Computed values

compound  case  method  remark  core-level Ti 2p3/2 binding energy (from the Fermi level, calibrated to one measured line) [eV]
TiN(111) slab capped by a complete O plane in place of the next N plane, with one O–H bond per three capping O atoms  surface Ti atom (bonded to 3 O, and to 2 O of the adsorbate; 0.9 Å above the adsorbate-free surface's top heavy atom; one of 2 alike) beside intact adsorbed RuO4, 1.08 nm⁻² coverage  PBEsol ΔSCF on r2SCAN+rVV10 geometries  its lab check passed, but had no case like this; an idealized termination; partly dissociated, with a bond stretched by over 18%; its calibration, in a metal, may not carry over; a bond of the surface opens  455.67
bare TiSi2 (001) substrate (C54 phase)  surface Ti atom (bonded to 2 H and 7 Si; level with the adsorbate-free surface's top heavy atom) beside intact adsorbed trisilylamine, 0.64 nm⁻² coverage  RPBE ΔSCF on r2SCAN+rVV10 geometries  its lab check passed, but had no case like this; the thin slab distorts; the surface is metastable, as it has a lower form; its calibration, in a metal, may not carry over; at best metastable, as a reacted form is lower; a bond of the surface opens  453.96